DFT results

Crystal, Symmetry, System, Method, Remark, Result
α-cristobalite SiO2(101) surface with 2.4 OSi(CH3)3 and 2.4 OH groups per nm², -, "surface Si atom (bonded to O and 2 C, and to O of the adsorbate; 1.4 Å below the adsorbate-free surface's top heavy atom) beside reacted benzaldehyde (turned into C8H9O (with CH3 from the slab, on Si)), adsorbed at a surface density of 0.61 × 10¹⁴ per cm²", r2SCAN+rVV10, one of several forms of this termination; other products may be lower, internuclear distance of the silicon-oxygen bond 1.65 Å; internuclear distance of the silicon-carbon bond 1.86 Å; d(Si–O_ads) 1.64 Å
"Si(100)-(2×1), with one OH and one H on each dimer, and every OH on the same side of the row", -, "surface Si atom (bonded to O and 2 Si, and to F of the adsorbate; 1.5 Å below the adsorbate-free surface's top heavy atom) beside reacted SF6 (split into F4S (with no bond to the surface) and 2 × F (on Si)), coverage 0.85 per nm²", r2SCAN+rVV10, other products may be lower, internuclear distance of the silicon-oxygen bond 1.64 Å; length of the Si–Si bond 2.34 Å; d(Si–F_ads) 1.61 Å
HfO2, Pca21, "Si on Hf's site next to Zr on Hf's site, charge -2, C1 symmetry", HSE06 at r2SCAN's lattice, -, shortest Si–O bond length at the defect 1.749 Å
"Si0.5Ge0.5(100) with OH and H coadsorbed at the Si and Ge sites, respectively, of every dimer, on alternate sides of the row", -, "surface Si atom (bonded to O, Si and Ge, and to C of the adsorbate; 1.4 Å below the adsorbate-free surface's top heavy atom) beside reacted InMe3 (split into C2H6In (on Ge and O) and CH3 (on Si)), adsorbed at a surface density of 0.82 × 10¹⁴ per cm²", r2SCAN+rVV10, one random arrangement of the alloy; other products may be lower, internuclear distance of the silicon-oxygen bond 1.66 Å; length of the Si–Si bond 2.37 Å; internuclear distance of the silicon-germanium bond 2.38 Å; d(Si–C_ads) 1.86 Å